DFT results

compound & symmetry & system & functional & remark & result \\
\hline
wurtzite ZnO & P63mc & N on O's site next to a vacancy of Zn, charge +1, C1 symmetry & RPBE at r2SCAN's lattice & the defect's name may not fit its relaxed structure & bond length N-O (at the defect) 1.251 Å \\
monoclinic ZrO$_2$ & P2$_1$/c & nearest-neighbor Si$_{Zr}$–N$_{O}$ pair, charge state +2, 3-fold coordinated O site, C1 symmetry & RPBE at r2SCAN's lattice & - & bond length N-O (at the defect) 1.377 Å; mean distance from Si to 3 O neighbours (for the defect's Si) 1.732 Å \\